w-aluminum nitride, palladium-for-aluminum substitution, charge -1, spin 1, about Cs symmetry, nucleus: Al with 4 N at 1.81 to 1.90 Å, 3.16 Å from the atom with the most spin, mean of 2 alike; DD-PBE0 on HSE06 geometries; aluminum-27 nuclear quadrupole coupling eQV_zz/h -5.92 MHz; spin-up minus spin-down electron count in the atom's Voronoi cell -0.001 electrons
α-alumina, interstitial tungsten atom, charge +2, spin 1, about S6 symmetry, nucleus: Al with 6 O at 1.81 to 2.00 Å, 2.89 Å from the atom with the most spin, mean of 6 alike; PBEsol on HSE06 geometries; aluminum-27 nuclear quadrupole coupling eQV_zz/h -2.69 MHz; spin-up minus spin-down electron count in the atom's Voronoi cell 0.007 electrons